Simulation summary

PBE predicts that CdPbSeTe [Pmm2] (constrained to the CdHgSeTe lattice) has a mean distance to the nearest neighbour of 2.695 Å and a mean distance from the Pb site to its 4 nearest neighbours of 2.923 Å. PBE predicts that PbSn4Se5 [I4/mmm] (uniaxially strained by +2.4% along [100], zero transverse strain) has a mean distance to the nearest neighbour of 3.016 Å, a shortest distance from Se to its first shell of neighbours of 2.992 Å and a longest distance from Se to its first shell of neighbours of 3.106 Å. PBE predicts that V5O12 [C2] (on the lattice of Nb5O12) has a mean distance to the nearest neighbour of 1.705 Å and a mean distance from the V site to its first shell of neighbours of 1.898 Å. PBEsol predicts that a sheet of TiMoS2Se2 has a mean distance to the nearest neighbour of 2.436 Å, a height between the outermost atoms of 3.146 Å, a lattice constant a of 3.301 Å, a lattice constant b of 5.690 Å and a mean distance from the Mo site to its 6 nearest neighbours of 2.474 Å.